First-principles data

| Compound | Case | Method | Remark | Shift of the vacuum level from the unmodified surface, relative to the potential deep in the slab [eV] |
|---|---|---|---|---|
| hydroxylated α-Al2O3(1-102), with 4.1 terminal OH and 4.1 bridging OH per nm², after replacing 5.8 OH per nm² by Br | periodic surface cell, 1.22 nm² in area | r2SCAN+rVV10 | a rebuilt layer, which a real surface needn't reach; the starting surface has a lower form | 2.19 |
| initially bare In0.5Ga0.5As(110), after adsorbing 5.5 Cl per nm² | 1.46 nm² cell | HSE06//r2SCAN+rVV10 | a rebuilt layer, which a real surface needn't reach; r2SCAN+rVV10 missed its lab check on level shifts; the alloy is an ordered stand-in | 1.71 |
| β-Si3N4(10-10) with 4.5 NH2 and 4.5 NH per nm², after replacing 1.5 NH2 per nm² by Br | 1.32 nm² cell | rev-vdW-DF2//r2SCAN+rVV10 | - | 0.64 |
| initially bare 4H-SiC(11-20), after adsorbing 14.9 HCl per nm² | 1.07 nm² cell | HSE06//r2SCAN+rVV10 | a rebuilt layer, which a real surface needn't reach; r2SCAN+rVV10 missed its lab check on level shifts | 1.00 |
| (2×1)-reconstructed Ge(100) with OH/H-capped dimers (one of each per dimer, every OH on the same side of the row) after OH→Cl exchange of 2.3 per nm² | periodic surface cell, 1.28 nm² in area | HSE06//r2SCAN+rVV10 | r2SCAN+rVV10 missed its lab check on level shifts | 0.68 |
| tetragonal SrTiO3(001) (SrO termination), clean at the outset, after O→Cl exchange of 2.5 O per nm² with 2 Cl per O removed | periodic surface cell, 1.21 nm² in area | RPBE//r2SCAN+rVV10 | a rebuilt layer, which a real surface needn't reach | 2.87 |
| initially bare Si(111), with adatoms and rest atoms (2×2), after adsorbing 7.8 Cl per nm² | 1.53 nm² cell | rev-vdW-DF2//r2SCAN+rVV10 | a rebuilt layer, which a real surface needn't reach; r2SCAN+rVV10 missed its lab check on level shifts | 0.84 |
| originally adsorbate-free (001) facet of anatase TiO2 after an uptake of 7.0 HCl per nm² | periodic surface cell, 1.28 nm² in area | HSE06//r2SCAN+rVV10 | a rebuilt layer, which a real surface needn't reach; the starting surface has a lower form | 0.92 |
| Si0.5Ge0.5(100)-(2×1), with one H on each dimer atom, after adsorbing 3.3 HF per nm² | periodic surface cell, 1.23 nm² in area | r2SCAN+rVV10 | a rebuilt layer, which a real surface needn't reach; one random arrangement of the alloy; this method missed its lab check on level shifts | 0.50 |
| initially clean monoclinic WO3(001) with 3.7 O per nm² each replaced by 2 Br | periodic surface cell, 1.08 nm² in area | r2SCAN+rVV10 | - | 0.07 |
| HF-modified α-MoO3(010) (5.4 molecules/nm² adsorbed on the bare surface) | periodic surface cell, 1.29 nm² in area | r2SCAN+rVV10 | a rebuilt layer, which a real surface needn't reach; the slab may be too thin | -0.89 |
| GaN(10-10), with one OH on each top Ga and one H on each top N, after replacing 4.1 OH per nm² by F | 0.99 nm² cell | RPBE//r2SCAN+rVV10 | - | 0.98 |
| SnO2(110) (rutile, initially clean) following 1:2 O-to-Br exchange of 4.7 O/nm² | periodic surface cell, 1.29 nm² in area | HSE06//r2SCAN+rVV10 | sensitive to the slab's thickness | -0.77 |
| initially bare rutile GeO2(110), after replacing 8.4 O per nm² by 2 F each | 1.07 nm² cell | HSE06//r2SCAN+rVV10 | sensitive to the slab's thickness | 1.44 |
| rearranged, fluorinated (10-10) surface of wurtzite ZnO with fluorine on it, after exchange of 1.5 oxygen atoms per square nanometer for 2 F each | periodic surface cell, 1.34 nm² in area | r2SCAN+rVV10 | a rebuilt layer, which a real surface needn't reach | 0.19 |
| hydroxylated (111) surface of MgO bearing 13.1 bridging OH groups per nm², following replacement of 3.3 of these groups per nm² with fluorine | periodic surface cell, 0.92 nm² in area | r2SCAN+rVV10 | - | 0.85 |